Calculated properties

HgSnCs₂Br₆ in R3̄, #148; LDA (remark: doubtful: the gap is so narrow that the bands may be inverted); electron effective mass: 0.19 m_e
tantalum disilicide in P3₁12, #151, Ir(Si) center, 1 in 18; HSE; ΔE_sub: 1.14 eV